PBEsol predicts that MnB (Cmcm, #63) (+1% biaxial strain parallel to (001)) has a longest distance from B to its first shell of neighbours of 1.798 Å and a strain normal to the (001) plane of -0.695 %.
HSE06+D3(BJ) predicts that BiVSe4 (C2/m) (on the lattice of BiTaSe4) has a calculated band gap of 0.00 eV.
HSE06 predicts that TlNiAlF6 (P312, #149) (+1.2% biaxial strain parallel to (0001)) (remark: doubtful: two programs disagree under PBEsol) has a calculated band gap of 5.85 eV.
r²SCAN+D3(BJ) gives C4Cl6 (C2/m, #12) a volume of 25.5 Å³/atom.
PBEsol gives Cu6Pd2BiSb (P-6m2, #187) (cell parameters taken from Cu6In2BiSb) a calculated band gap of 0.00 eV.
PBEsol+SOC gives Cu5WSi4 (P4/mmm) (remark: doubtful) a density of states within about 0.2 eV of the Fermi level of 0.469 states/eV per atom.
MACE-MPA-0 (machine-learned potential) gives Ba3Sc2ZrO9 (P-3m1) an elastic constant C44 of 64.20 GPa, a Poisson's ratio (Hill average) of 0.306, a longitudinal speed of sound in a polycrystal of 5.991 km/s, a transverse speed of sound in a polycrystal of 3.165 km/s and an elastic Debye temperature of 426.5 K.
PET-MAD-S 1.6 (machine-learned potential) gives SnCd5S2Se4 (C2/m, #12) a bulk modulus of 62 GPa.
HSE06 predicts that Pd2NiSn4 (R-3m, #166) has a density of states within about 0.2 eV of the Fermi level of 0.293 states/eV per atom.
MACE-MPA-0 (machine-learned potential) gives KLuTe2 (R-3m) a bulk modulus of 28 GPa.
r2SCAN predicts that MgAlSc8Cd2Zn4 (P2/m, #10) has a calculated band gap of 0.00 eV.
rigid-ion Morse (force field) gives BaAl2ZrO6 (R32, #155) a volume of 10.9 Å³/atom.